Simulation summary

* Si vacancy with added H near the interface of nitrided SiO2 on 4H-SiC(11-20), site 2.2 Å into 4H-SiC from slab interface 1: TASK (remark: one site in one model; the passivant doesn't stay bonded at the defect; the defect moves or rebonds away from this site; includes a wider rearrangement of the stack; its rebonding leaves an atom further out short of a bond; its depth differs with its charge; the same calculation in HSE06 missed its lab check) thermodynamic charge-state transition energy (+3/+2) measured from the valence band top of 4H-SiC 0.16 eV
* rutile titanium dioxide, Ni substituting for Ti, charge -2, spin 1, about D2h symmetry, nucleus: Ni with 6 O at 2.04 to 2.05 Å, part of the defect and with the most spin: r²SCAN on HSE06 geometries (remark: not checked against measurements) ⁶¹Ni quadrupole coupling constant 2.37 MHz
* hexagonal lanthanum oxide (space group P-3m1), pair made of an O self-interstitial and an O self-interstitial, charge -1, spin 1/2, about C1 symmetry, nucleus: La with 7 O at 2.32 to 2.78 Å, 4.81 Å from the atom with the most spin: r²SCAN on HSE06 geometries (remark: this charge is never the stable one; the isotropic part lacks core polarization) A_iso(¹³⁹La) 54.1 MHz, axial component T of the ¹³⁹La A-tensor (A∥ = a_iso + 2T) 8.86 MHz
* surface reaction COH(a) → CO(a) + H(a) on the Si termination of HfSi(210) (unit cell axes b < c < a): rev-vdW-DF2 (remark: this method missed its lab check) barrier height from the adsorbed reactant to the transition state 0.59 eV
* Ga vacancy near the Al2O3/In0.5Ga0.5As(001) (As-terminated) interface, 5.4 Å into the In0.5Ga0.5As from interface 2, the lower As-terminated (001) face of In0.5Ga0.5As against Al2O3, at a site bonded to 4 As, Fermi level at the VBM of In0.5Ga0.5As, against α-Ga: HSE (remark: one site in one model; the defect moves or rebonds away from this site; includes a wider rearrangement of the stack; a hybrid's energy for a metal is a doubtful reference; not checked against measurements) E_form(q = 0) 3.00 eV, E_form(q = -1) 3.27 eV
* amorphous Al2O3/amorphous InGa3Zn2O8 heterostructure, O atom (bonded to 1 O at 1.47 Å, 1 Al at 1.86 Å and 1 Ga at 1.97 Å; bonded to the added O; 0.8 Å into the amorphous InGa3Zn2O8 from the interface) at interstitial O (charge 0; 0.9 Å into the amorphous InGa3Zn2O8 from the interface) in a stack: HSE (remark: one small model of the interface) ground-state O partial charge from intrinsic atomic orbitals -0.45 e
* tetragonal P42/nmc ZrO2 with Ca substituting 6.25% of the cation sites and charge-compensating vacancies on 3.12% of the O sites, -2% biaxial strain relative to the polar phase's (001) plane, lowest-energy orientation for this phase, one Zr30Ca2O62 SQS cell: GGA-PBEsol (remark: the same calculation in r2SCAN+rVV10 missed its lab check; the monoclinic phase is strongly distorted) relative energy ΔE (vs. monoclinic film) -21.4 meV per formula unit
* interfacial N dangling bond backed by three Ga, with F added, in Al2O3/Al0.25Ga0.75N(0001), d = 1.2 Å into Al0.25Ga0.75N, interface 2: N-polar Al0.25Ga0.75N(000-1)/Al2O3: TASK (remark: one site in one model; a lower structure may be missing; the passivant doesn't stay bonded at the defect; the defect moves or rebonds away from this site; its depth differs with its charge; the same calculation in HSE06 missed its lab check) (0/-1) charge transition level above the VBM of Al0.25Ga0.75N 0.50 eV, (-1/-2) charge transition level above the VBM of Al0.25Ga0.75N 1.39 eV
* gallium antimonide, Al interstitial defect, in the q = +1 charge state: GGA-PBEsol (remark: from a small supercell, whose images affect the defect strongly; the host's gap nearly or wholly closes in this functional) diagonal element of the isotropic on-site force-constant matrix of Al 3.8 eV/Å²
* low-density amorphous InGaZnO4 (4.75 g/cm³), Zn atom (neighbours O at 1.85, 1.88 and 1.89 Å; nearest metal Zn at 2.73 Å; 2.55 Å from the defect) at an O vacancy with two H 3.0 Å away (charge +1; as H2; the missing O was bonded to 1 Ga and 2 Zn; the metals nearest to the vacant site are Ga at 1.8 Å, Zn at 2.6 Å, Zn at 2.8 Å, In at 3.1 Å and Ga at 3.7 Å): r²SCAN (remark: not checked against measurements; a learned potential made the glass; the structure isn't a minimum in HSE06; the isotropic part lacks core polarization; this form is never the stable one in HSE06) a_iso(⁶⁷Zn) -2.3 MHz, ⁶⁷Zn hyperfine tensor eigenvalue closest to zero 0.4 MHz, intermediate-magnitude ⁶⁷Zn A-tensor principal component -2.5 MHz, ⁶⁷Zn hyperfine principal value (largest in magnitude) -4.6 MHz
* β-gallium oxide, Sr substituting for Ga, Ga sublattice position coordinated by 6 O atoms, mean separation 2.00 Å, total spin magnetization 1 μB (charge state +2), 2 μB (charge state +1): r²SCAN (remark: the same atoms are lower as another defect; the spin is unsure; may be a broken-symmetry spin state; one charge would lose its carrier to a band; the host also self-traps holes; such energies were too low in their lab check) vertical hole photoionization energy of the defect in charge state +2 0.47 eV
* wurtzite ZnO (space group P63mc), S on O's site, charge 0, C3v symmetry, local vibrational mode: the highest of 2, 2-fold degenerate, in a phonon gap: PBEsol at r²SCAN's lattice (remark: its lab check passed, but had no case like this) harm. freq. 355 cm^-1